r2SCAN ΔSCF run on monoclinic hafnium oxide, substitutional In on the Hf site paired with substitutional Nb on the Hf site, charge 0, atom: Nb with 7 O at 1.88 to 2.27 Å, part of the defect (remark: such values missed their lab check, which had only other elements) finished: Nb 3d BE shift referenced to the niobium-on-hafnium defect with charge +1 = -0.32 eV, initial-state term of ΔEB(Nb 3d) (reference: Nb on the Hf site, defect charge +1) = -0.33 eV, final-state contribution to the Nb 3d core-level shift relative to Nb on the Hf site in charge state +1 = 0.01 eV